The Mg_Ti–H_i pair in anatase O2Ti (charge 0, spin 1/2, about Cs symmetry, nucleus: Ti with 6 O at 1.84 to 2.06 Å, 2.06 Å from the atom with the most spin, the lower in isotropic coupling's size of 2 such) was studied in DD-PBE0 on HSE06 geometries (remark: this charge is never the stable one), where its isotropic hyperfine parameter a for ⁴⁷Ti equals 3.06 MHz, its axial component of the ⁴⁷Ti hyperfine tensor, (A∥ − a_iso)/2 equals -0.18 MHz, its ⁴⁷Ti quadrupolar coupling constant equals 16.4 MHz and its atomic spin population (Voronoi partitioning) equals -0.023 electrons.